{"compound": "monoclinic zirconium dioxide", "space_group": "P21/c", "system": "Ru_Zr center, charge 0, spin 1, about C1 symmetry, nucleus: Zr with 7 O at 2.05 to 2.26 Å, 3.17 Å from the atom with the most spin", "method": "PBEsol on HSE06 geometries", "remark": "hardly checked against measurements for such a metal; the isotropic part is numerically unsure by about 3 MHz; the isotropic part lacks core polarization", "isotropic ⁹¹Zr HFCC [MHz]": -12.0}